DFT results

1. Sc₆GeS₅ (C2/m), species: S: DFT-r2SCAN reaction energy for loss of solid sulfur 3.74 eV per S atom, first-stage gravimetric sulfur release capacity 4.3 %